Within HSE06 (partly with r2SCAN force constants) + T-matrix and Boltzmann transport, a Ti dopant on a Ga site (TiGa) in ZnInGaO4 (space group R3m) (modeled as ordered, 1 x 10^20 defects per cm^3 of charge +1, ignoring phonon scattering by free carriers, mean over all directions) (remark: the same calculation in r2SCAN missed its lab check on dopants that give free carriers; the defect's scattering is probably a little low; the real, disordered material conducts heat much less well) is found to have a κ_lat at 300 K with the defect modeled as a pure force-constant perturbation of 24.7 W m-1 K-1. Within r2SCAN+rVV10, the perovskite phase of SrCeO3 (Pnma (No. 62), unstressed, pseudo-cubic axes ordered a ≤ b ≤ c) (remark: this method missed its lab check) is found to have a frequency of the a-polarised soft phonon of 76 1/cm, a soft TO mode frequency for E ∥ b of 185 1/cm, a wavenumber of the soft transverse optical phonon polarised along c of 185 1/cm, a relative contribution of the soft mode to the lattice dielectric constant along a of 0.40, a relative contribution of the soft mode to the lattice dielectric constant along b of 0.13 and a soft-mode fraction of the ionic dielectric tensor component ε_ion,cc of 0.13. Within r2SCAN+rVV10, the reaction Si-H + H2O → Si-OH + H2 of one molecule with one Si-H bond in hydrogenated amorphous silicon carbonitride (SiCN:H) with 39% H (modelled as Si36N22C28H54) (lowest found in a search over such bonds) (remark: barely checked against measurements; the glass is a bond-switching model; probably about 0.2 eV too low, to judge by coupled cluster on molecules) is found to have an E(TS) − E(free molecule) − E(empty glass) of 1.09 eV. full-Heusler Ni2ZrIn (r2SCAN lattice parameters and atomic positions) was studied in LAK + Boltzmann transport with a constant relaxation time (remark: the same calculation in r2SCAN missed its lab check on Hall coefficients for a constant mean free path; the mean Hall coefficient's sign depends on the scattering that is assumed), where its ordinary Hall coefficient for ωcτ ≪ 1 at 295 K (RH < 0 for electrons) equals 0.166 ×10⁻¹⁰ m³/C. the gas-phase reaction HfCpEt3 → HfCpHEt2 + C2H4 was studied in CCSD(T)//ωB97M-V (remark: not checked against measurements; the saddle lies below the separated products), where its single-step barrier height in enthalpy at 298 K equals 108.2 kJ/mol. polar orthorhombic (Pca21) HfO2 ((011)-oriented film under -3% epitaxial (biaxial) strain, coherent polarization switching through the tetragonal phase) was studied in HSE06 on r2SCAN+rVV10 geometries (remark: not checked against measurements), where its polarisation switching barrier equals 57.5 meV per formula unit. Al on Si's site next to Si on N's site in beta-Si3N4 (space group P63/m) (charge +2, C1 symmetry, local vibrational mode: the 3rd highest of 3, mostly of atoms other than the defect's Al, in a phonon gap) was studied in RPBE at r2SCAN's lattice (remark: its lab check passed, but had no case like this; may lie within the host's longitudinal optical band), where its ν_harm equals 777 1/cm. Within DD-PBE0 on r2SCAN+rVV10 geometries, the perovskite phase of PbTiO3 ((001) film at +1% biaxial strain, space group Amm2) (remark: not checked against measurements) is found to have a calculated bandgap of 3.05 eV.